First-principles data

## ZnSnN2 (R3m, #160), neutral interstitial H (H_{i}), 28-atom supercell, referenced to the pure elements
GGA-PBEsol results
formation energy E_f: -0.31 eV

## Hf5ZrN6 (P-6m2, #187)
PET-OMAD-S (machine-learned potential) results
E_f: -1.91 eV atom⁻¹